Simulation summary

Task: estimate the the Bethe-Salpeter equation (on r²SCAN's bands) result for cesium copper selenide (CsCuSe) in #63.
Answer: S_1 exciton binding energy (BSE) 0.578 eV, E(first bright exciton) − E(S_1) 337 meV, energy difference ΔE between the first non-dark singlet state and the lowest singlet state 0.000 meV, total oscillator strength f_tot of the first bright exciton 0.87 per nm³, oscillator strength f of the lowest-energy bright exciton, maximized over light polarization 2.6 per nm³ and energy of the lowest singlet exciton relative to the lowest triplet 27.5 meV

Task: estimate the DFT (r2SCAN) result for BaAgCuS2 in I-4m2.
Answer: volume per atom 21.0 A^3/atom

Task: estimate the rev-vdW-DF2 result for mercury oxide (Hg2O) in #2.
Answer: volume per atom 19.7 A^3/atom

Q: What does DFT (r2SCAN) give for rubidium silver palladium chloride (Rb2AgPdCl5) in #107?
A: The CBM effective mass is 1.35 m_e.

Task: estimate the r²SCAN+rVV10 result for Pb2Ge10Te11I2 in R-3m (no spin).
Answer: E_f -0.13 eV per atom

Task: estimate the r²SCAN+rVV10 result for K2NaScO3 in Cmme.
Answer: volume per atom 17.5 A^3/atom

Task: estimate the DFT (r2SCAN) result for sodium calcium nickel nitride (NaCaNi2N2) in #115.
Answer: r2SCAN square-wire resistivity ρ (w = 8 nm, T = 300 K) 4.4 μΩ cm

Q: What does DFT (r2SCAN) give for sodium barium titanium nitride (Na2BaTi2N4) in #142?
A: The magnetic moment is 0.00 μ_B/atom.